Computed values

WMo3S8 (Imm2), -0.75% uniaxial strain along [100]; PBE+D3(BJ); calculated band gap E_g: 0.8 eV
WMoN2 (P3m1, no. 156); r2SCAN+rVV10; calculated band gap E_g: 0.0 eV